Task: estimate the PET-MAD-S 1.6 (machine-learned potential) result for VRbN₂ in Fd3̄m, cubic.
Answer: longitudinal speed of sound in a polycrystal 6.583 km/s, transverse speed of sound in a polycrystal 3.244 km/s and elastic Debye temperature 418.0 K

Q: What does hybrid DFT (HSE06) give for W₃Zr₂Nb₃ in Immm, orthorhombic?
A: The volume is 18.1 Å³ per atom.